According to r²SCAN, Ag3 Ba2 In4 Pt1 (space group P-4m2, no. 115) has a ⟨V_Bader⟩(Ba) of 28.1 Å³, a ⟨V_Bader⟩(Pt) of 28.5 Å³, a ⟨V_Bader⟩(Ag) of 26.2 Å³ and a ⟨V_Bader⟩(In) of 25.4 Å³. At the r2SCAN+rVV10 level, Ac1 Hf1 Pa1 S6 (space group P-31c, no. 163) shows a ⟨V_Bader⟩(Ac) of 25.8 Å³, a ⟨V_Bader⟩(Pa) of 18.5 Å³, a ⟨V_Bader⟩(Hf) of 12.3 Å³ and a ⟨V_Bader⟩(S) of 31.3 Å³. At the r2SCAN+rVV10 level, C5 Cl3 N2 S3 (space group P2_1/c, no. 14) shows a ⟨V_Bader⟩(C) of 8.3 Å³, a ⟨V_Bader⟩(N) of 14.6 Å³, a ⟨V_Bader⟩(S) of 21.4 Å³ and a ⟨V_Bader⟩(Cl) of 28.7 Å³. According to r²SCAN, N8 Pu1 Sr4 Th3 (space group R-3m, no. 166) has a ⟨V_Bader⟩(Sr) of 17.9 Å³, a ⟨V_Bader⟩(Th) of 19.2 Å³, a ⟨V_Bader⟩(Pu) of 17.9 Å³ and a ⟨V_Bader⟩(N) of 17.4 Å³. At the r2SCAN+rVV10 level, Cr2 Mn1 Rb2 Se6 (space group C2/m, no. 12) shows a ⟨V_Bader⟩(Rb) of 28.0 Å³, a ⟨V_Bader⟩(Mn) of 10.5 Å³, a ⟨V_Bader⟩(Cr) of 10.7 Å³ and a ⟨V_Bader⟩(Se) of 31.2 Å³. According to r²SCAN, Ir2 Rh1 Sn2 Y3 Zn1 (space group Amm2, no. 38) has a ⟨V_Bader⟩(Y) of 14.8 Å³, a ⟨V_Bader⟩(Rh) of 22.0 Å³, a ⟨V_Bader⟩(Ir) of 27.9 Å³, a ⟨V_Bader⟩(Zn) of 17.1 Å³ and a ⟨V_Bader⟩(Sn) of 22.0 Å³. At the r²SCAN level, Cu3 Ga2 Ti4 (space group C2/m, no. 12) shows a ⟨V_Bader⟩(Ti) of 11.6 Å³, a ⟨V_Bader⟩(Cu) of 16.0 Å³ and a ⟨V_Bader⟩(Ga) of 18.3 Å³. At the r²SCAN level, Ge1 Ru3 Ti2 (space group Cmmm, no. 65) shows a ⟨V_Bader⟩(Ti) of 8.9 Å³, a ⟨V_Bader⟩(Ru) of 17.8 Å³ and a ⟨V_Bader⟩(Ge) of 13.2 Å³. At the r²SCAN level, Mg1 Mn2 S4 (space group Imma, no. 74) shows a ⟨V_Bader⟩(Mg) of 5.6 Å³, a ⟨V_Bader⟩(Mn) of 10.2 Å³ and a ⟨V_Bader⟩(S) of 26.5 Å³. According to r2SCAN+rVV10, Bi1 Sb4 Sc5 (space group Immm, no. 71) has a ⟨V_Bader⟩(Sc) of 12.3 Å³, a ⟨V_Bader⟩(Bi) of 39.3 Å³ and a ⟨V_Bader⟩(Sb) of 38.5 Å³. At the r²SCAN level, O2 Si1 (space group P2_1/c, no. 14) shows a ⟨V_Bader⟩(Si) of 2.7 Å³ and a ⟨V_Bader⟩(O) of 18.9 Å³. According to r²SCAN, Ga6 Ir7 Y4 (space group Im-3m, no. 229) has a ⟨V_Bader⟩(Y) of 13.6 Å³, a ⟨V_Bader⟩(Ir) of 21.5 Å³ and a ⟨V_Bader⟩(Ga) of 14.6 Å³. At the r²SCAN level, Fe4 Sn1 Zr1 (space group F-43m, no. 216) shows a ⟨V_Bader⟩(Zr) of 14.2 Å³, a ⟨V_Bader⟩(Fe) of 13.7 Å³ and a ⟨V_Bader⟩(Sn) of 20.9 Å³. At the r²SCAN level, Ir1 Li5 O6 (space group C2/m, no. 12) shows a ⟨V_Bader⟩(Li) of 2.8 Å³, a ⟨V_Bader⟩(Ir) of 9.9 Å³ and a ⟨V_Bader⟩(O) of 13.1 Å³. At the r²SCAN level, SrAl3(BO3)4 (space group R32) shows a ⟨V_Bader⟩(Sr) of 14.9 Å³, a ⟨V_Bader⟩(Al) of 3.2 Å³, a ⟨V_Bader⟩(B) of 1.4 Å³ and a ⟨V_Bader⟩(O) of 13.1 Å³. According to r²SCAN, Ag3Sn (space group I4/mmm) has a ⟨V_Bader⟩(Ag) of 18.2 Å³ and a ⟨V_Bader⟩(Sn) of 20.8 Å³. According to r²SCAN, Ag1 Au1 Pt2 (space group P4mm, no. 99) has a ⟨V_Bader⟩(Pt) of 16.4 Å³, a ⟨V_Bader⟩(Ag) of 15.0 Å³ and a ⟨V_Bader⟩(Au) of 17.2 Å³. According to r²SCAN, V3Ge5 (space group Pnna) has a ⟨V_Bader⟩(V) of 10.9 Å³ and a ⟨V_Bader⟩(Ge) of 18.4 Å³. According to r²SCAN, Ag1 Ga3 La4 (space group P4/mmm, no. 123) has a ⟨V_Bader⟩(La) of 24.9 Å³, a ⟨V_Bader⟩(Ag) of 28.8 Å³ and a ⟨V_Bader⟩(Ga) of 29.7 Å³. According to r²SCAN, Gd1 In1 (space group Pmmm, no. 47) has a ⟨V_Bader⟩(Gd) of 21.4 Å³ and a ⟨V_Bader⟩(In) of 32.5 Å³. At the r²SCAN level, La4 Ni1 Sb1 (space group P2_1/m, no. 11) shows a ⟨V_Bader⟩(La) of 30.2 Å³, a ⟨V_Bader⟩(Ni) of 27.5 Å³ and a ⟨V_Bader⟩(Sb) of 44.7 Å³. According to r²SCAN, Ag1 Al1 Zn4 (space group C2/c, no. 15) has a ⟨V_Bader⟩(Ag) of 19.8 Å³, a ⟨V_Bader⟩(Zn) of 15.2 Å³ and a ⟨V_Bader⟩(Al) of 11.9 Å³. At the r²SCAN level, Mg8 Pd2 Zn1 (space group Cm, no. 8) shows a ⟨V_Bader⟩(Mg) of 7.9 Å³, a ⟨V_Bader⟩(Pd) of 50.5 Å³ and a ⟨V_Bader⟩(Zn) of 45.1 Å³. At the r²SCAN level, antiperovskite Sc3InN shows a ⟨V_Bader⟩(Sc) of 11.9 Å³, a ⟨V_Bader⟩(In) of 37.9 Å³ and a ⟨V_Bader⟩(N) of 14.9 Å³.